We ran LAK on WSnLi2O6 (space group R3) and found that its electron effective mass is 0.91 electron masses.
When BiSrSbO6 (space group P312) is calculated with PBE, the hole mass (harmonic mean over directions) is 3.928 m_e.